Relaxed structures from a DFT study of a Ge vacancy near the interface of pseudomorphic Ge on Si(001)

They can include metastable forms and reference structures, such as a clean host or a free molecule. Learned potentials proposed many of the starting structures, and made any amorphous part.

A periodic cell (Ge239Si240, charge -1, net moment 1 μB), relaxed in HSE06:
479
Lattice="12.174 12.174 0 -12.174 12.174 0 0 0 33.8162" pbc="T T T"
Ge -0.611 1.826 0.703
Ge 3.043 3.044 0.702
Ge -1.827 5.478 0.701
Ge 1.827 6.696 0.699
Ge -6.696 7.911 0.703
Ge 5.477 7.916 0.703
Ge -3.046 9.131 0.699
Ge 9.13 9.133 0.703
Ge 0.608 10.349 0.701
Ge -7.914 11.565 0.703
Ge 4.261 11.567 0.703
Ge -4.262 12.783 0.702
Ge 7.913 12.786 0.703
Ge -0.608 14.001 0.703
Ge 3.042 15.215 0.703
Ge -5.479 16.436 0.703
Ge 6.694 16.434 0.703
Ge -1.826 17.653 0.702
Ge 1.825 18.868 0.703
Ge 0.607 22.522 0.702
Ge -1.22 3.652 2.168
Ge 2.433 4.871 2.166
Ge 6.087 6.09 2.167
Ge -2.438 7.304 2.164
Ge 1.219 8.523 2.164
Ge -7.306 9.737 2.167
Ge 4.869 9.743 2.17
Ge -3.652 10.956 2.166
Ge 8.523 10.961 2.169
Ge 0.001 12.175 2.168
Ge 12.171 12.173 2.169
Ge -8.523 13.391 2.168
Ge 3.652 13.391 2.171
Ge -4.87 14.61 2.168
Ge 7.303 14.61 2.171
Ge -1.216 15.828 2.169
Ge 2.433 17.04 2.168
Ge 6.086 18.258 2.17
Ge -2.435 19.479 2.167
Ge 1.216 20.695 2.167
Ge -3.045 3.043 3.633
Ge 0.607 4.262 3.627
Ge 4.259 5.483 3.626
Ge -4.26 6.69 3.63
Ge -0.61 7.913 3.619
Ge 3.041 9.136 3.63
Ge -5.478 10.344 3.626
Ge 6.696 10.356 3.629
Ge -1.826 11.565 3.627
Ge 10.347 11.565 3.635
Ge -10.351 12.781 3.628
Ge 1.826 12.784 3.633
Ge -6.696 14 3.629
Ge 5.478 14 3.635
Ge -3.042 15.22 3.628
Ge 0.608 16.436 3.635
Ge 4.259 17.645 3.629
Ge -4.261 18.873 3.628
Ge -0.609 20.087 3.63
Ge 3.042 21.301 3.628
Ge 1.215 2.435 5.088
Ge -3.651 4.867 5.1
Ge -0.007 6.09 5.084
Ge 3.65 7.31 5.089
Ge -4.869 8.517 5.089
Ge 7.309 8.531 5.087
Ge -1.212 9.736 5.084
Ge -9.742 10.953 5.089
Ge 2.432 10.96 5.1
Ge -6.087 12.17 5.086
Ge 6.085 12.176 5.1
Ge -2.434 13.392 5.088
Ge 9.736 13.392 5.097
Ge 1.219 14.609 5.097
Ge -7.306 15.831 5.086
Ge 4.87 15.825 5.1
Ge -3.651 17.048 5.089
Ge 0 18.265 5.097
Ge 3.646 19.47 5.087
Ge -1.219 21.91 5.097
Ge 3.041 3.047 6.547
Ge 1.814 6.708 6.543
Ge -6.699 7.898 6.543
Ge 5.48 7.929 6.543
Ge -3.034 9.119 6.543
Ge -7.915 11.563 6.547
Ge -4.26 12.78 6.547
Ge -5.478 16.438 6.547
Ge -0.609 1.828 6.556
Ge -1.821 5.474 6.562
Ge 9.13 9.128 6.563
Ge 0.602 10.353 6.562
Ge 4.257 11.571 6.565
Ge 7.912 12.781 6.565
Ge -0.61 13.999 6.556
Ge 3.043 15.219 6.565
Ge 6.698 16.43 6.565
Ge -1.828 17.658 6.558
Ge 1.825 18.873 6.563
Ge 0.609 22.516 6.558
Ge 0 -0.001 8.012
Ge -1.206 3.65 8.029
Ge 2.422 4.882 7.995
Ge 6.095 6.105 7.996
Ge -2.432 7.301 8.022
Ge 1.213 8.526 8.022
Ge -7.314 9.722 7.996
Ge 4.87 9.742 8.023
Ge -3.641 10.945 7.995
Ge 8.524 10.954 8.027
Ge -0.013 12.176 8.029
Ge -8.515 13.395 8.005
Ge 3.646 13.395 8.033
Ge -4.878 14.606 8.005
Ge 7.309 14.606 8.033
Ge -1.218 15.828 8.012
Ge 2.432 17.046 8.027
Ge 6.085 18.258 8.023
Ge -2.437 19.477 8.033
Ge 1.218 20.698 8.033
Ge 4.252 5.515 9.43
Ge -5.471 10.312 9.43
Ge -3.031 3.041 9.494
Ge 0.627 4.263 9.491
Ge -4.26 6.691 9.484
Ge -0.61 7.913 9.492
Ge -9.124 9.141 9.491
Ge 3.041 9.136 9.484
Ge 6.698 10.342 9.491
Ge -1.846 11.564 9.491
Ge 10.355 11.565 9.486
Ge -10.344 12.786 9.465
Ge 1.812 12.786 9.495
Ge -6.696 14 9.475
Ge 5.478 14 9.496
Ge -3.049 15.214 9.465
Ge 0.6 16.436 9.486
Ge 4.257 17.659 9.491
Ge -4.269 18.86 9.491
Ge -0.609 20.087 9.498
Ge 1.254 2.43 10.945
Ge 3.657 7.309 10.941
Ge -4.876 8.518 10.941
Ge -9.719 10.985 10.944
Ge -6.074 12.125 10.877
Ge -2.472 13.397 10.945
Ge -7.319 15.876 10.877
Ge -3.674 17.016 10.944
Ge -3.652 4.868 10.951
Ge 0.01 6.087 10.955
Ge 7.31 8.516 10.957
Ge -1.229 9.74 10.956
Ge 2.433 10.959 10.951
Ge 6.099 12.172 10.955
Ge 9.769 13.391 10.957
Ge 1.186 14.61 10.958
Ge 4.856 15.829 10.955
Ge -0.022 18.248 10.959
Ge 3.645 19.485 10.957
Ge -1.197 21.926 10.959
Ge -0.565 1.836 12.416
Ge -1.827 5.485 12.413
Ge 1.847 6.677 12.418
Ge -6.705 7.94 12.418
Ge 5.486 7.887 12.418
Ge -3.067 9.15 12.418
Ge 0.608 10.342 12.413
Ge -7.878 11.615 12.393
Ge 4.269 11.556 12.412
Ge -4.324 12.797 12.393
Ge 7.934 12.79 12.412
Ge -0.654 13.991 12.416
Ge -9.069 15.204 12.393
Ge 3.021 15.211 12.412
Ge -5.515 16.386 12.393
Ge 6.686 16.445 12.412
Ge -1.862 17.629 12.415
Ge 1.808 18.868 12.412
Ge -3.027 21.307 12.412
Ge 0.643 22.545 12.415
Ge -1.198 3.662 13.872
Ge 2.485 4.844 13.871
Ge -2.454 7.315 13.869
Ge 1.235 8.512 13.869
Ge 4.909 9.732 13.87
Ge -7.288 9.791 13.871
Ge -3.704 10.983 13.871
Ge 8.614 10.986 13.873
Ge -0.021 12.165 13.872
Ge -11.956 12.25 13.884
Ge 3.646 13.384 13.869
Ge -8.006 13.565 13.862
Ge -5.387 14.436 13.862
Ge 7.309 14.617 13.869
Ge -1.437 15.751 13.884
Ge 2.341 17.015 13.873
Ge -6.105 18.21 13.871
Ge 6.046 18.269 13.87
Ge -2.445 19.47 13.874
Ge 1.226 20.705 13.874
Ge -3.04 3.075 15.324
Ge 0.642 4.255 15.325
Ge -4.308 6.762 15.331
Ge -0.609 7.913 15.324
Ge 3.089 9.065 15.331
Ge -9.117 9.158 15.323
Ge 6.756 10.358 15.32
Ge -1.861 11.572 15.324
Ge 10.486 11.621 15.315
Ge 1.821 12.752 15.324
Ge -10.01 12.897 15.309
Ge 5.478 14.001 15.323
Ge -3.383 15.104 15.309
Ge 0.469 16.38 15.315
Ge 4.199 17.643 15.32
Ge -4.276 18.843 15.323
Ge -0.609 20.088 15.322
Ge 4.336 5.262 15.381
Ge -5.555 10.566 15.381
Ge -6.228 12.591 16.73
Ge -7.165 15.411 16.73
Ge 1.304 2.448 16.797
Ge -3.667 4.914 16.781
Ge 0.011 6.083 16.782
Ge 3.698 7.189 16.77
Ge 7.315 8.511 16.783
Ge -4.917 8.638 16.77
Ge -1.23 9.744 16.782
Ge 2.449 10.913 16.781
Ge -9.668 11.001 16.797
Ge 6.101 12.173 16.782
Ge -2.523 13.379 16.797
Ge 9.77 13.416 16.781
Ge 1.185 14.585 16.781
Ge 4.854 15.828 16.782
Ge -3.725 17 16.797
Ge -0.029 18.244 16.783
Ge 3.64 19.49 16.783
Ge -1.19 21.931 16.783
Si -0.562 1.831 18.172
Si -1.824 5.486 18.184
Si 1.844 6.682 18.189
Si -6.703 7.934 18.187
Si 5.484 7.893 18.187
Si -3.063 9.145 18.189
Si 0.605 10.341 18.184
Si -7.851 11.606 18.21
Si 4.267 11.556 18.183
Si -4.34 12.774 18.211
Si 7.934 12.787 18.179
Si -0.657 13.996 18.172
Si -9.053 15.226 18.21
Si 3.021 15.214 18.179
Si -5.542 16.395 18.21
Si 6.688 16.445 18.183
Si -1.863 17.625 18.171
Si 1.811 18.865 18.178
Si -3.03 21.31 18.178
Si 0.644 22.55 18.171
Si -1.198 3.654 19.527
Si 2.454 4.864 19.549
Si -6.089 6.1 19.533
Si -2.441 7.312 19.533
Si 1.222 8.515 19.533
Si 4.87 9.727 19.533
Si -7.3 9.756 19.549
Si -3.673 10.963 19.549
Si 8.526 10.957 19.535
Si -12.163 12.18 19.542
Si -0.021 12.173 19.527
Si 3.645 13.388 19.529
Si 7.31 14.613 19.529
Si -1.23 15.821 19.542
Si 2.429 17.044 19.535
Si -6.093 18.245 19.549
Si -2.442 19.469 19.525
Si 1.223 20.706 19.525
Si -8.536 13.388 19.577
Si -4.857 14.613 19.577
Si -3.032 3.043 20.884
Si 0.618 4.263 20.898
Si 4.261 5.487 20.917
Si -4.261 6.697 20.897
Si -0.61 7.914 20.892
Si -9.129 9.134 20.896
Si 3.042 9.13 20.897
Si -5.48 10.34 20.917
Si 6.696 10.344 20.891
Si -1.837 11.564 20.898
Si 10.353 11.566 20.892
Si -10.354 12.782 20.924
Si 1.813 12.784 20.884
Si -6.696 14.001 20.915
Si 5.478 14.001 20.884
Si -3.039 15.219 20.924
Si 0.602 16.435 20.892
Si 4.259 17.657 20.891
Si -4.264 18.867 20.896
Si -0.609 20.087 20.879
Si -3.647 4.867 22.247
Si 2.428 10.96 22.247
Si 6.084 12.174 22.245
Si 9.74 13.392 22.25
Si 1.215 14.609 22.25
Si 4.871 15.828 22.245
Si 0 18.266 22.247
Si -1.219 21.909 22.247
Si 1.211 2.439 22.267
Si -0.001 6.088 22.253
Si 3.65 7.311 22.266
Si -4.869 8.516 22.266
Si 7.305 8.521 22.254
Si -1.218 9.739 22.253
Si -9.745 10.95 22.265
Si -6.088 12.173 22.268
Si -2.43 13.388 22.267
Si -7.305 15.828 22.268
Si -3.648 17.051 22.265
Si 3.65 19.481 22.254
Si -0.615 1.829 23.618
Si 3.041 3.046 23.62
Si -1.826 5.479 23.612
Si 1.821 6.699 23.616
Si -6.698 7.909 23.616
Si 5.479 7.918 23.616
Si -3.041 9.128 23.616
Si 9.131 9.132 23.61
Si 0.607 10.348 23.612
Si -7.916 11.562 23.62
Si 4.257 11.568 23.605
Si -4.26 12.781 23.62
Si 7.911 12.783 23.605
Si -0.604 13.998 23.618
Si 3.044 15.218 23.605
Si -5.477 16.439 23.62
Si 6.698 16.433 23.605
Si -1.822 17.66 23.616
Si 1.824 18.869 23.61
Si 0.603 22.515 23.616
Si -1.222 3.654 24.973
Si 2.432 4.872 24.974
Si 6.087 6.091 24.974
Si -2.434 7.303 24.973
Si 1.215 8.524 24.973
Si -7.306 9.736 24.974
Si 4.868 9.744 24.968
Si -3.651 10.954 24.974
Si 8.521 10.959 24.966
Si 0.003 12.173 24.973
Si 12.17 12.172 24.97
Si -8.525 13.391 24.974
Si 3.652 13.393 24.965
Si -4.868 14.61 24.974
Si 7.303 14.608 24.965
Si -1.215 15.829 24.97
Si 2.433 17.042 24.966
Si 6.087 18.257 24.968
Si -2.433 19.483 24.973
Si 1.214 20.692 24.973
Si 0.606 4.262 26.33
Si 4.259 5.481 26.33
Si -4.263 6.695 26.328
Si -0.61 7.913 26.331
Si 3.044 9.132 26.328
Si -5.479 10.346 26.33
Si 6.695 10.351 26.326
Si -1.825 11.565 26.33
Si 10.345 11.566 26.328
Si -10.351 12.782 26.329
Si 1.829 12.782 26.328
Si -6.696 14.001 26.329
Si 5.477 14.001 26.324
Si -3.042 15.219 26.329
Si 9.126 15.219 26.328
Si 0.61 16.435 26.328
Si 4.26 17.65 26.326
Si -4.26 18.873 26.33
Si -0.609 20.088 26.333
Si 3.041 21.302 26.33
Si 1.215 2.435 27.686
Si -3.655 4.87 27.686
Si -0.001 6.088 27.688
Si 3.652 7.307 27.687
Si -4.871 8.52 27.687
Si 7.304 8.525 27.685
Si -1.218 9.739 27.688
Si -9.741 10.956 27.686
Si 2.436 10.957 27.687
Si -6.088 12.174 27.686
Si 6.087 12.176 27.684
Si -2.434 13.392 27.686
Si 9.737 13.393 27.685
Si 1.218 14.608 27.685
Si -7.305 15.827 27.686
Si 4.868 15.825 27.684
Si -3.652 17.045 27.686
Si 0 18.26 27.687
Si 3.651 19.476 27.685
Si -1.219 21.915 27.687
Si -0.611 1.827 29.044
Si 3.042 3.044 29.043
Si -1.828 5.479 29.044
Si 1.826 6.697 29.045
Si -6.698 7.912 29.044
Si 5.479 7.915 29.044
Si -3.045 9.13 29.045
Si 9.129 9.132 29.044
Si 0.609 10.348 29.044
Si -7.915 11.565 29.043
Si 4.262 11.566 29.043
Si -4.261 12.783 29.043
Si 7.912 12.784 29.043
Si -0.608 14 29.044
Si 3.043 15.217 29.043
Si -5.478 16.436 29.043
Si 6.693 16.435 29.043
Si -1.826 17.652 29.045
Si 1.826 18.869 29.044
Si 0.608 22.523 29.045
Si -0.001 0.001 30.402
Si -1.219 3.653 30.401
Si 2.435 4.87 30.401
Si 6.088 6.088 30.401
Si -2.436 7.304 30.402
Si 1.217 8.522 30.402
Si -7.307 9.739 30.401
Si 4.87 9.741 30.402
Si -3.654 10.957 30.401
Si 8.521 10.958 30.401
Si 0 12.174 30.401
Si -8.523 13.392 30.401
Si 3.652 13.391 30.401
Si -4.87 14.609 30.401
Si 7.303 14.61 30.401
Si -1.218 15.826 30.402
Si 2.434 17.043 30.401
Si 6.085 18.26 30.402
Si -2.436 19.479 30.401
Si 1.217 20.696 30.401
Si -3.045 3.044 31.759
Si 0.608 4.261 31.76
Si 4.261 5.479 31.759
Si -4.263 6.695 31.76
Si -0.61 7.913 31.759
Si -9.132 9.13 31.761
Si 3.044 9.132 31.76
Si -5.48 10.348 31.759
Si 6.696 10.349 31.761
Si -1.827 11.566 31.76
Si 10.347 11.567 31.76
Si -10.349 12.784 31.76
Si 1.826 12.782 31.759
Si -6.696 14 31.76
Si 5.478 14.001 31.76
Si -3.044 15.218 31.76
Si 0.608 16.434 31.76
Si 4.259 17.652 31.761
Si -4.261 18.871 31.761
Si -0.609 20.088 31.76
Si 1.216 2.435 33.114
Si -3.654 4.87 33.113
Si -0.001 6.087 33.112
Si 3.653 7.305 33.111
Si -4.872 8.522 33.111
Si 7.304 8.524 33.114
Si -1.218 9.74 33.112
Si -9.741 10.957 33.113
Si 2.435 10.958 33.113
Si -6.088 12.174 33.113
Si 6.087 12.175 33.114
Si -2.435 13.392 33.114
Si 9.738 13.393 33.112
Si 1.217 14.608 33.112
Si -7.305 15.827 33.113
Si 4.868 15.826 33.114
Si -3.652 17.044 33.113
Si 0 18.261 33.112
Si 3.651 19.477 33.114
Si -1.219 21.914 33.112
